DFT results

t-Na3SbS4 by r2SCAN+rVV10 -> compression modulus 26 GPa
Sr2Zn2As3 [C2/m] by DD-RSH-CAM with spin-orbit coupling -> calculated energy gap 0.67 eV
NaAgCl4 [P21/c] by a fit to the RPA's screening (on r2SCAN's bands) -> inverse screening length 1.18 Å⁻¹
TiS3 [P21/m] by vdW-DF-cx -> ΔE_vac across an isolated layer 0.00 eV
ZrCuSiAs [P4/nmm] by GGA-PBEsol -> V/N 15.7 Å³/atom
SmTiCo11 [Imm2], (121) surface by r²SCAN -> γ_surf 2.24 J/m²
Ca4Bi6O13 [Amm2] by HSE06 -> net magnetization 0.00 Bohr magnetons per atom
Ta4CoC2 [P-3m1] by r²SCAN -> theoretical density 14.07 g cm⁻³, decomposition energy ΔEd (compound minus competing phases) 165 meV/atom, atomization energy per atom 7.83 eV per atom, density of states at the Fermi level 0.34 per eV per atom
Ba8Zn7Rh(CO3)8F16 [Pm] by r²SCAN -> compression modulus 69 GPa
Ho2Ni2Si [C2/c] by r²SCAN -> theoretical density 9.12 g cm⁻³, decomposition energy ΔEd (compound minus competing phases) 12 meV/atom, density of states at the Fermi level 0.57 per eV per atom
BiAuO2 [R-3m] by r²SCAN -> heat of formation -0.73 eV per atom
Sr19In8N7 [Fm-3m] by r2SCAN+rVV10 -> Wulff shape elongation 1, flatness of the equilibrium crystal habit 1, fraction of the Wulff shape covered by the predominant {hkl} family 47 %, Wulff-averaged surface energy 0.702 J/m², formation energy ΔEf for a 5 nm crystallite -0.544 eV per atom, equilibrium crystal shape (ECS) sphericity Ψ 0.94
Ce3YAu8In4 [R-3m] by r²SCAN (remark: the magnetic order is undecided) -> net magnetization 0.00 Bohr magnetons per atom
C14 Laves phase UNi2 (21-30) by r²SCAN -> electron work function 3.50 eV
C6H14O4N4S [C2/c] by HSE06 -> calculated energy gap 6.43 eV
CaHf15O31 [P1] by r²SCAN -> compression modulus 208 GPa
CuAuSn (21-30) [P63/mmc] by r²SCAN (remark: perhaps lowered by a distortion) -> γ_surf 0.10 J/m²
wurtzite ZnTe [P63mc] by a fit to the RPA's screening (on r2SCAN's bands) -> inverse screening length 1.16 Å⁻¹
GdPd2Al3 [P6/mmm] by r²SCAN -> surface energy of the most stable facet and termination 1.27 J/m²
ZrGeO4 [I41/a] by HSE06 -> calculated min. direct gap 5.96 eV
Y5Ni2Te2 [Cmcm] by r²SCAN -> compression modulus 62 GPa
CuAgZn2 [P4/mmm] by r²SCAN -> compression modulus 120 GPa
ν-DyBO3 [P-1], Li in an interstitial position by r2SCAN, against HSE06's band edges (remark: 4f levels left out) -> donor transition level below the conduction band minimum 1.53 eV, acceptor level above the VBM 5.74 eV, trap depth of the deepest defect level, relative to the nearest band edge 1.53 eV
Ag2GaBS4 [I-4] by r²SCAN -> theoretical density 4.69 g cm⁻³, decomposition energy ΔEd (compound minus competing phases) 20 meV/atom, atomization energy per atom 3.81 eV per atom